At the OFR2 level, a neutral C<sub>i</sub> center in Pd<sub>5</sub>ScTe (#123) (28-atom cell, from the pure elements) shows a defect formation energy of 2.81 eV.
At the PBEsol level, the (100) Fe<sub>2</sub>PtTa surface (#119) (7.4 Å film) shows a density of states within about 0.2 eV of the Fermi level of 1.163 states/eV per atom, a spin polarisation near the Fermi level of -39.05 % and a largest spin moment on one atom of 2.747 μB.
According to PBEsol, the (100) BaCaSi surface (#62) (4.2 Å film) has a calculated smallest direct gap of 0.409 eV.
At the r²SCAN level, BCoRhZn (#4) shows a volume of 10.9 Å³/atom.